First-principles data

[a collision-limit estimate on ωB97M(2)//PBE0-D3(BJ)] gas-phase reaction BMe2(SiCl3) → BMe2 + SiCl3 (remark: not checked against measurements): log10(k∞,max/s⁻¹) at 200 °C = -22.8, log10(k∞,max/s⁻¹) at 300 °C = -15.5, log10(k∞,max/s⁻¹) at 400 °C = -10.4
[TASK] near-interfacial V_O defect with one S atom added, a-Al2O3 on a-InGaZn4O7, 0.2 Å into the amorphous Al2O3 from interface 1 (remark: one site in one model; the glass itself may hold the carrier; includes a wider rearrangement of the stack; the same calculation in HSE06 missed its lab check): ε(+4/+2) − E_VBM, a-InGaZn4O7 = 0.14 eV
[DD-PBE0 on r²SCAN geometries] extra Mg atom in hydrogenated amorphous silicon carbide (SiC:H) with 42% H, mean over cells' lowest sites (remark: not checked against measurements; the glass is a bond-switching model): E(2+/0) - E_VBM = 1.32 eV
[ωB97M-V//r²SCAN+rVV10] methylated a-SiO2 slab modeling SiOCH, bearing 2.8 Si-CH3 groups and 1.4 OH groups per nm², reaction O-H* + AlEt3 → O-AlEt2* + C2H6 (AlEt3 = triethylaluminium), 1.45 nm² cell (remark: not checked against measurements; one patch of a glass that a learned potential made; the slab may have a lower form): reaction energy to the adsorbed products, relative to the separated reactants = -2.64 eV, overall reaction energy, separated reactants to separated products = -2.15 eV, overall energy change from isolated reactants to isolated products (with annealing of the surface) = -2.37 eV, E_des of the gaseous product = 0.49 eV